Formula, Case, Theory, Remark, Result
reaction CCHCH2O* + O* → CCHCHO* + OH* on the Pt(111) surface, -, rev-vdW-DF2, -, transition-state C–H bond length for the bond being broken 1.29 Å; H-O bond length in the transition state (forming bond) 1.43 Å; modulus of the imaginary harmonic frequency of the transition structure on a rigid slab 1158 cm-1; net adsorbate charge at the transition state from Bader analysis -0.96 e; change in forward activation energy on including zero-point energy -0.15 eV
reaction Co(EtCp)2* → Co(cyclo[C(CHCH3)CHCHCHCH])(EtCp)* + H* on Si-terminated CoSi2(111) precovered with 16.1 Si per nm², 1.49 nm² cell, rev-vdW-DF2, -, transition-state C–H bond length for the bond being broken 1.93 Å; modulus of the imaginary harmonic frequency of the transition structure on a rigid slab 176 cm-1; net adsorbate charge at the transition state from Bader analysis -0.73 e; change in forward activation energy on including zero-point energy -0.20 eV
CH3CH2OH(ads) → CH3CHOH(ads) + H(ads) on acetylacetonate-covered Mo(110) (2.3 ligands/nm²), "1.75 nm² cell, acac: acetylacetonate", rev-vdW-DF2, the layer has a lower arrangement that the search missed, transition-state C–H bond length for the bond being broken 1.56 Å; modulus of the imaginary harmonic frequency of the transition structure on a rigid slab 1018 cm-1; net adsorbate charge at the transition state from Bader analysis -0.37 e; change in forward activation energy on including zero-point energy -0.19 eV
reaction Rh(EtCp)(chd)* → Rh(cyclo[CH2CHCHCHCHCH])(EtCp)* + H* on Rh(111) precovered with 7.6 CO per nm², "1.57 nm² cell, chd: 1,3-cyclohexadiene", rev-vdW-DF2, -, transition-state C–H bond length for the bond being broken 1.57 Å; modulus of the imaginary harmonic frequency of the transition structure on a rigid slab 481 cm-1; net adsorbate charge at the transition state from Bader analysis 0.84 e; change in forward activation energy on including zero-point energy -0.09 eV
reaction Ni(CH2CHCH2)(Cp)* → Ni(cyclo[CCHCHCHCH])(CH2CHCH2)* + H* on Ni-terminated δ-Ni2Si(100) (axes b < a < c) precovered with 22.9 Ni per nm², 1.05 nm² cell, rev-vdW-DF2, the program warned about an electronic state, transition-state C–H bond length for the bond being broken 1.65 Å; modulus of the imaginary harmonic frequency of the transition structure on a rigid slab 906 cm-1; net adsorbate charge at the transition state from Bader analysis -0.67 e; change in forward activation energy on including zero-point energy -0.11 eV
reaction Ru(tmm)(CO)3* → Ru(CH2C(CH)CH2)(CO)3* + H* on Al-terminated RuAl(100) precovered with 14.9 Al per nm², "1.61 nm² cell, tmm: trimethylenemethane", rev-vdW-DF2, "the surface itself rearranges; the layer is metastable; a lower path, on which other bonds change too, may exist", transition-state C–H bond length for the bond being broken 1.58 Å; modulus of the imaginary harmonic frequency of the transition structure on a rigid slab 954 cm-1; net adsorbate charge at the transition state from Bader analysis -2.14 e; change in forward activation energy on including zero-point energy -0.15 eV
CH3CH(CH3)NCHCHNC(CH3)CH3* dissociation to CH3CH(CH3)NCHCHNC(CH2)CH3* and H* on NiSi(010) with mixed Ni/Si termination (indexed with b < a < c), -, rev-vdW-DF2, -, transition-state C–H bond length for the bond being broken 1.73 Å; modulus of the imaginary harmonic frequency of the transition structure on a rigid slab 861 cm-1; net adsorbate charge at the transition state from Bader analysis -2.11 e; change in forward activation energy on including zero-point energy -0.14 eV
the reaction CH3CH(CH3)OH* → CH3C(CH3)OH* + H* on Ir(111) precovered with 3.1 acac per nm², "1.61 nm² cell, acac: acetylacetonate", rev-vdW-DF2, "the layer has a lower arrangement that the search missed; the layer rearranges into a higher form than its reference, and a lower one may exist; the search may have missed a lower arrangement of the layer; a lower path, on which other bonds change too, may exist; the barrier may be too low, as DFT didn't follow the whole path", transition-state C–H bond length for the bond being broken 2.18 Å; modulus of the imaginary harmonic frequency of the transition structure on a rigid slab 117 cm-1; net adsorbate charge at the transition state from Bader analysis 0.37 e; change in forward activation energy on including zero-point energy -0.18 eV
the reaction CH2C* → CHC* + H* on Al-terminated Ni2Al3(10-11), -, rev-vdW-DF2, -, transition-state C–H bond length for the bond being broken 1.80 Å; modulus of the imaginary harmonic frequency of the transition structure on a rigid slab 700 cm-1; net adsorbate charge at the transition state from Bader analysis -2.88 e; change in forward activation energy on including zero-point energy -0.15 eV
the reaction Ti(N(CH3)2)2Cl2* → Ti(CH3NCH2)(N(CH3)2)Cl2* + H* on Si-terminated C54-TiSi2(111) precovered with 5.1 I per nm², 1.36 nm² cell, rev-vdW-DF2, -, transition-state C–H bond length for the bond being broken 1.91 Å; modulus of the imaginary harmonic frequency of the transition structure on a rigid slab 71 cm-1; net adsorbate charge at the transition state from Bader analysis -0.09 e; change in forward activation energy on including zero-point energy -0.13 eV
reaction Ru(Me-amd)2(CO)2* + O* → Ru(CH3NC(CH3)NCH2)(Me-amd)(CO)2* + OH* on Ru(10-15) precovered with 5.9 O per nm², "1.69 nm² cell, Me-amd: N,N'-dimethylacetamidinate", rev-vdW-DF2, "the layer rearranges into a higher form than its reference, and a lower one may exist; the search may have missed a lower arrangement of the layer", transition-state C–H bond length for the bond being broken 1.46 Å; H-O bond length in the transition state (forming bond) 1.20 Å; modulus of the imaginary harmonic frequency of the transition structure on a rigid slab 1542 cm-1; net adsorbate charge at the transition state from Bader analysis -1.08 e; change in forward activation energy on including zero-point energy -0.19 eV